crystal  space group  case  experimental value  functional  result
CuZn2GaS4  I-4  -  -  r2SCAN+rVV10  modulus of rigidity 37 GPa; tensile modulus 97 GPa
LaCu3Au2  P6/mmm  -  -  r2SCAN meta-GGA  cell volume per atom 17.9 A^3/atom
AgCu2TaSe4  P-42m  wavelength: 193  -  HSE06 hybrid DFT  refractive index n at 193 nm from the HSE06 band structure 1.88; optical birefringence at a wavelength of 193 nm based on the HSE06 electronic structure 0.159
beta-brass (CuZn)  -  -  resistivity = 5 μΩ cm  r2SCAN meta-GGA  ρ(300 K) 3.9 uOhm cm